DFT results

* TlLuSe2 [R-3m]: r²SCAN+rVV10 reaction energy for loss of selenium as a solid 1.85 eV/atom, mass of selenium liberated in step 1 relative to initial sample mass 7.3 %
* orthorhombic AgTaSe3 [Cmcm, orthorhombic]: r²SCAN+D4 (remark: the crystal is unstable) reaction energy for loss of selenium as a solid -0.02 eV/atom